First-principles data

[DFT-r2SCAN] Ba₅NiO₂ [C2/m]: density = 3.59 g/cm³, energy above competing phases = 21 meV/atom, cohesive energy = 3.94 eV/atom, states at Fermi level = 0.23 per eV per atom
[DFT-r2SCAN] RhGe₄ [P3₁21]: density = 7.49 g/cm³, energy above competing phases = 96 meV/atom, cohesive energy = 4.32 eV/atom, states at Fermi level = 0.29 per eV per atom [experiment: density 7.5 g/cm³ (experimental, not X-ray)]
[DFT-r2SCAN] Mg5Si [P4/nmm]: density = 1.88 g/cm³, energy above competing phases = 38 meV/atom, cohesive energy = 2.27 eV/atom, states at Fermi level = 0.24 per eV per atom
[r2SCAN+U] Cu₂MgMn₃O₈ [P4₃32]: density = 5.16 g/cm³, energy above competing phases = 1 meV/atom
[r2SCAN+rVV10] Ag₅S₃ [I4/m]: density = 6.73 g/cm³, energy above competing phases = 10 meV/atom, cohesive energy = 3.23 eV/atom
[DFT-r2SCAN] Ba₅SrAuScHf₂Ti₂O₁₈ [Cm]: density = 6.89 g/cm³, energy above competing phases = 35 meV/atom, cohesive energy = 6.19 eV/atom
[r2SCAN+rVV10] ZnGa(CN2)N [Pmc21]: density = 4.53 g/cm³, cohesive energy = 4.78 eV/atom
[r2SCAN+rVV10] FePb₂Sb [C2/m]: density = 9.07 g/cm³, energy above competing phases = 61 meV/atom, cohesive energy = 3.45 eV/atom, states at Fermi level = 0.42 per eV per atom
[r2SCAN+rVV10] Cu₄WSe₅ [I4/mmm]: density = 7.35 g/cm³, energy above competing phases = 260 meV/atom, cohesive energy = 3.90 eV/atom, states at Fermi level = 0.55 per eV per atom
[DFT-r2SCAN] FeCo7 [P-6m2]: density = 8.99 g/cm³, energy above competing phases = 103 meV/atom, cohesive energy = 4.67 eV/atom, states at Fermi level = 0.90 per eV per atom
[r2SCAN+rVV10] Ag₂SnTe₃ [Fddd]: density = 7.59 g/cm³, energy above competing phases = 26 meV/atom, cohesive energy = 3.02 eV/atom, states at Fermi level = 0.54 per eV per atom
[r2SCAN+U] Pb₂ZrMoO₆ [C2]: density = 8.29 g/cm³, energy above competing phases = 35 meV/atom
[r2SCAN+rVV10] BiMo₂O₇ [P1̄]: density = 6.54 g/cm³, energy above competing phases = 24 meV/atom, cohesive energy = 5.40 eV/atom, states at Fermi level = 0.14 per eV per atom
[r2SCAN+rVV10] BiCu(CO3)2 [P21]: density = 5.34 g/cm³, energy above competing phases = 47 meV/atom, cohesive energy = 5.19 eV/atom
[DFT-r2SCAN] WMn₃Al₄Si₄ [P4/nmm]: density = 6.27 g/cm³, energy above competing phases = 44 meV/atom, cohesive energy = 4.49 eV/atom, states at Fermi level = 0.11 per eV per atom
[r2SCAN+rVV10] MnNbS₂ [R3m]: density = 5.57 g/cm³, energy above competing phases = 173 meV/atom, cohesive energy = 5.08 eV/atom, states at Fermi level = 0.42 per eV per atom